Computed values

Crystal	System	Method	Remark	Result
amorphous InGaZnO4	O atom (bonded to 1 In, 1 Ga and 2 Zn; 2.80 Å from the defect) at interstitial H (charge -1; as a hydroxyl; nearest metals Ga at 2.3 Å, Ga at 2.4 Å, Ga at 2.7 Å, Zn at 2.7 Å and Zn at 2.7 Å)	r2SCAN meta-GGA	not checked against measurements; a learned potential made the glass; the structure isn't a minimum in HSE06; it may ionize in a larger cell; metals trap two of the electrons, and in HSE06 such forms are almost never as stable as charge +1; includes a lasting rearrangement of the glass; without the cell's charged background, about 0.2 eV higher per unit of positive charge; with the core hole its sign may differ	ΔE_B(O 1s, initial state) with respect to the pristine-film O average 0.50 eV; initial-state contribution to the O 1s binding energy shift, referenced to the same atom with no defect present 0.36 eV
3C-SiC:Al (F-43m, [Al] = 3.0×10²¹ cm⁻³, 6.25% of C sites)	regularly spaced neutral dopants, constrained to the pristine r2SCAN cell, no SO coupling	r2SCAN meta-GGA	not checked against measurements; its carriers are neither clearly free nor bound	doping-induced shift of the lowest level of the split conduction band edge (minority spin) -0.239 eV; share of the minority-spin CBM spectral weight carried by the lowest split level 27 %; doping-induced energy shift of the second-lowest CBM sublevel, minority spin 0.180 eV; spectral weight of the second-lowest CBM-derived level (minority spin) 66 %
the gas-phase reaction WF6(NHMe2) → WF6 + HNMe2	-	PBE0-D3(BJ)	this method missed its lab check	bond dissociation enthalpy (BDE) at 298 K 60.1 kJ/mol; ΔS_rxn at 298 K and 1 bar 176 J/(mol K)
reaction AlCpCl2* → AlCl2* + (Cp)* on Al-terminated Al3Ta(110)	-	r2SCAN+rVV10//rev-vdW-DF2	the same calculation in rev-vdW-DF2 missed its lab check; the saddle has no imaginary mode on a rigid slab	transition-state energy relative to the adsorbed reactant 0.67 eV; saddle-point energy with respect to the gaseous reactant -1.79 eV
H-covered Si(110) surface, apart from the reacting sites	reaction SiH2Cl2(g) → SiH2Cl* + Cl* (dissociative adsorption) at two bonded surface atoms (bare Si and bare Si), surface cell area 1.25 nm²	r2SCAN+rVV10	not checked against measurements	E_ads before reaction (negative = bound) -0.39 eV; reaction energy from separated reactants to product -2.28 eV
clean (110)-oriented NiAl surface	F atom (in F5W; bonded to W, and to Al of the surface; F-W 2.12 Å, F-surface Al 1.83 Å) of reacted WF6 (split into F5W (on Al and Ni) and F (on Al)), adsorbed at an areal density of 1.08/nm²	PBEsol ΔSCF on r2SCAN+rVV10 geometries	not checked against measurements; other products may be lower	ΔE_B(F 1s) relative to W-bonded F in WF6 gas with the surface's pre-adsorption work function added -3.45 eV
clean C54-TiSi2(001)	Hf atom (bonded to 4 I, and to 2 Si and 2 Ti of the surface) of intact adsorbed HfI4, adsorbed at an areal density of 0.64/nm²	r2SCAN on r2SCAN+rVV10 geometries	the thin slab distorts; the surface is metastable, as it has a lower form	Bader charge on Hf in the ground state 1.52 e; final-state partial charge on Hf from Bader analysis, including the charge of the core hole 1.01 e; adsorbate Bader electron gain in the core-hole state (overstates charge transfer) 1.29
clean (-111)-oriented monoclinic HfO2 surface	Si atom (in Cl3Si; bonded to 3 Cl, and to O of the surface) of reacted SiCl4 (split into Cl3Si (on Hf and O) and Cl (on Hf)), adsorbed at an areal density of 0.76/nm²	r2SCAN ΔSCF on r2SCAN+rVV10 geometries	its lab check passed, but had no case like this; other products may be lower	Si 2p3/2 BE (vs. E_vac of the adsorbate-free surface, one-point calibration to experiment) 109.03 eV